Computed values

a (001)-oriented diamond-cubic Ge surface (13.0 Å film, hydrogen-capped) was studied in r2SCAN meta-GGA (remark: doubtful: it includes the strain energy of another functional's geometry), where its surface energy relative to the bulk and H2 molecules equals 0.625 J/m². a (10-10)-oriented 2H-SiGe surface (10.2 Å film, hydrogen-capped) was studied in DFT (PBEsol), where its surface energy relative to the bulk and H2 molecules equals 0.265 J/m². The (11-20) surface of Sn2SiGe3 (P3m1) (8.4 Å film, hydrogen-capped) was studied in r2SCAN meta-GGA, where its surface energy relative to the bulk and H2 molecules equals 0.273 J/m². a (100)-oriented Si3GeSn2 surface (Imm2) (6.2 Å film, hydrogen-capped) was studied in RPBE (remark: doubtful: it includes the strain energy of another functional's geometry), where its surface energy relative to the bulk and H2 molecules equals 0.221 J/m². a (10-10)-oriented 2H-SiC surface (10.7 Å film, hydrogen-capped) was studied in DFT (PBEsol), where its surface energy relative to the bulk and H2 molecules equals 0.015 J/m². The (111) surface of α-Sn (Fd-3m) (7.5 Å film, hydrogen-capped) was studied in SevenNet-0 (machine-learned potential), where its surface energy relative to the bulk and H2 molecules equals 0.300 J/m². Within DFT-LDA, the (11-20) surface of SnSi3 (P3m1) (6.1 Å film, hydrogen-capped) (remark: doubtful: it includes the strain energy of another functional's geometry) is found to have a surface energy relative to the bulk and H2 molecules of 0.019 J/m². Within r2SCAN meta-GGA, the (100) surface plane of SnSi2 (tin silicide) (Imma) (4.0 Å film, hydrogen-capped) is found to have a surface energy relative to the bulk and H2 molecules of 0.183 J/m². a (001)-oriented SiSn surface (Pmma) (6.0 Å film, hydrogen-capped) was studied in DFT (PBE) (remark: doubtful: it includes the strain energy of another functional's geometry), where its surface energy relative to the bulk and H2 molecules equals 0.703 J/m². Within AM05, the (010) surface of SnGe4Si (Imm2) (6.2 Å film, hydrogen-capped) (remark: doubtful: it includes the strain energy of another functional's geometry) is found to have a surface energy relative to the bulk and H2 molecules of 0.334 J/m². The (11-20) surface of hexagonal diamond Si (P63/mmc) (5.7 Å film, hydrogen-capped) was studied in MACE-MPA-0 (machine-learned potential), where its surface energy relative to the bulk and H2 molecules equals 0.032 J/m². a (11-20)-oriented Sn2GeSi surface (R3m) (8.5 Å film, hydrogen-capped) was studied in PET-OMat-S (machine-learned potential), where its surface energy relative to the bulk and H2 molecules equals 0.077 J/m². The (001) surface plane of SnGe3 (tin germanide) (C2/m) (21.5 Å film, hydrogen-capped) was studied in PET-OMat-S (machine-learned potential), where its surface energy relative to the bulk and H2 molecules equals 0.517 J/m². a (010)-oriented SnGeSi4 surface (Imm2) (8.1 Å film, hydrogen-capped) was studied in PET-OMat-S (machine-learned potential), where its surface energy relative to the bulk and H2 molecules equals 0.117 J/m². a (11-20)-oriented Ge5Sn surface (P3m1) (4.1 Å film, hydrogen-capped) was studied in MACE-MPA-0 (machine-learned potential), where its surface energy relative to the bulk and H2 molecules equals 0.278 J/m². a (111)-oriented C surface (Fd-3m) (6.2 Å film, hydrogen-capped) was studied in AM05 (remark: doubtful: it includes the strain energy of another functional's geometry), where its surface energy relative to the bulk and H2 molecules equals -0.770 J/m².